{"formula": "Ca2C3", "sg": "I-43d", "xc": "DFT-r2SCAN", "remark": "only rough, in a semimetal", "intermediate principal plasma energy normalized to the largest": 1}